Calculated properties

NbPtS₂Te₂ in P1, no. 1 / DFT (LDA) / calculated band gap: 0.00 eV
MgGa₂SnAs₄ in I-42m, no. 121 / WC / calculated band gap: 0.24 eV
CoRuCu₁₀ in Cm, no. 8 / DFT-HSE06 / calculated band gap: 0.00 eV
ZrCoGe in P4/nmm, no. 129, (100)-oriented surface, 9.5 Å thin film / DFT-PBEsol / calculated band gap: 0.00 eV
TaV₈Mo in C2/m, no. 12 / DFT-HSE06 / calculated band gap: 0.00 eV
HfZrS₂Se₂ in P2₁/m, no. 11 / HSE06+D3 / calculated band gap: 1.35 eV
V₄Pd₅ in I4/mmm, no. 139 / DFT-HSE06 / calculated band gap: 0.00 eV
MgLaY, thin (100)-oriented layer, approx. thickness 8 Å, Cd instead of the outermost Mg / HSE12s+SOC / calculated band gap: 0.00 eV
Li₂BaCd₂Ge₂ in R-3m, no. 166, (10-11)-oriented surface, 7.8 Å thin film / DFT-HSE06 / calculated band gap: 0.32 eV
Na₄UO₅ in I4/m, no. 87, (001)-oriented surface, 6.9 Å thin film / r2SCAN+D3(BJ) / calculated band gap: 2.14 eV
Ir₄Ni in I4/m, no. 87, (100)-oriented surface, 6.0 Å thin film / vdW-DF3-opt2 / calculated band gap: 0.00 eV
SrMg₂Bi₂ in C2/m, no. 12, (100)-oriented surface, 9.8 Å thin film / DFT (LDA) / calculated band gap: 0.00 eV
AlIn2B3P3Sb3 in P31m / DFT-PBEsol / calculated band gap: 0.39 eV
Fe₃PtPd₂ in Pmmm, no. 47, (110)-oriented surface, 8.7 Å thin film / DFT-HSE06 / calculated band gap: 0.00 eV
MnFe₂PtNi₂ in P4mm, no. 99, (110)-oriented surface, 5.6 Å thin film / N12 (remark: not the ground state) / calculated band gap: 0.00 eV
Ti₂Nb₂C₃N in R-3m, no. 166, (11-20)-oriented surface, 4.6 Å thin film / r2SCAN+SOC / calculated band gap: 0.00 eV
Ba₅SrS₆ in C2/m, no. 12 / SCAN+rVV10 / calculated band gap: 2.56 eV
Au₂Ga₂Sn in P6₃/mmc, no. 194, (0001)-oriented surface, 19.1 Å thin film / r2SCAN+SOC / calculated band gap: 0.00 eV
NiAg₂Al₅ in R3m, no. 160, (11-20)-oriented surface, 7.1 Å thin film / HSE12 / calculated band gap: 0.00 eV
Fe₂Ge, thin (10-10)-oriented layer, approx. thickness 11 Å, Ni instead of the outermost Fe / HSE12s / calculated band gap: 0.00 eV
Sb₂CrS₆ in C2/m, no. 12 / rVV10 / calculated band gap: 0.00 eV
Cd₃Zn₂Se₂Te₃ in Imm2, no. 44 / DFT-HSE06 / calculated band gap: 1.45 eV
ScGaO₃ in P6₃cm, no. 185 / SCAN / calculated band gap: 3.81 eV
Ge₂STe in P2₁/m, no. 11, (100)-oriented surface, 17.3 Å thin film / DFT-HSE06 (remark: doubtful: the cells may differ in a second way, such as a distortion that only some of them made, so their differences needn't come from the stated change) / calculated band gap: 1.31 eV
Mn₃Ga₂Al in P2/m, no. 10 / BEEF-vdW / calculated band gap: 0.00 eV
NaMoO₃F in P2₁/m, no. 11 / HSE06@PBE / calculated band gap: 5.12 eV
RuNi8 in I4/mmm, (100) surface, 11.2 Å film / DFT-PBEsol / calculated band gap: 0.00 eV
Rb₂CdSnTe₄ in I-42m, no. 121, (100)-oriented surface, 8.8 Å thin film / DFT-HSE06 / calculated band gap: 2.18 eV
BaPtGa₂ in R-3m, no. 166, (11-20)-oriented surface, 6.4 Å thin film / HISS+SOC / calculated band gap: 0.00 eV
Zn₃SiGe₂C₃S₃ in P31m, no. 157 / WC / calculated band gap: 1.37 eV
Mn₂Co₃PtNi₂ in Cmmm, no. 65 / r2SCAN+rVV10 / calculated band gap: 0.00 eV
BaHfSn2O7 in C2 / DD-RSH-CAM / calculated band gap: 5.44 eV